{"compound": "monoclinic GeSi2", "space_group": "P2/m, monoclinic", "system": "aluminum-on-silicon substitution (next to 2 Ge and 2 Si), 1 in every 16 substituted", "method": "PBEsol", "theoretical HOMO-LUMO energy gap ΔE_HL [eV]": 0.000}